AlNaNi₂O₆ in P1 / r2SCAN+U+rVV10 / density: 3.96 g/cm³ / energy above competing phases: 52 meV/atom
Ba₈Ca₇GdMo₈NO₄₇Sr₈ in P1 / DFT (r2SCAN) / volume: 14.4 Å³ per atom
MnTcSi14N32 in P-1 / DFT (r2SCAN) / density: 4.56 g/cm³ / energy above competing phases: 415 meV/atom / cohesive energy: 5.24 eV/atom
B1 BaS / the study of doping limits (r2SCAN, against HSE06's band edges) / p-type doping limit above the valence-band top: -0.09 eV / n-type doping limit below the conduction-band bottom: -1.57 eV / higher doping limit: -0.09 eV